Computed values

Within r²SCAN, the (110) face of BaAu4In4 intermetallic [No. 137] is found to have a surface formation energy of 0.60 J/m2. Within GGA-PBEsol, the (010) surface of La2Ni2Si [Cmcm] (no spin) is found to have a surface formation energy of 0.52 J/m2. The (121) surface of Tm2Ni3Si5 [Ibam] (no spin) was studied in r²SCAN, where its surface formation energy equals 1.65 J/m2. The (10-11) face of Cs6SnO (cesium tin oxide) [No. 160] was studied in r²SCAN+rVV10, where its surface formation energy equals 0.15 J/m2. The (001) face of Y2CdSe4 (yttrium cadmium selenide) [No. 74] was studied in r²SCAN+rVV10 (remark: may be polar), where its surface formation energy equals 0.61 J/m2. Within r²SCAN+rVV10, AlGaGe2Se2(11-20) surface [No. 160] is found to have a surface formation energy of 0.92 J/m2. The (01-15) face of Zr2WRe3 intermetallic [No. 148] was studied in r²SCAN, where its surface formation energy equals 3.10 J/m2. The (110) face of AgBi2O4 (silver bismuth oxide) [No. 130] was studied in r²SCAN, where its surface formation energy equals 0.38 J/m2.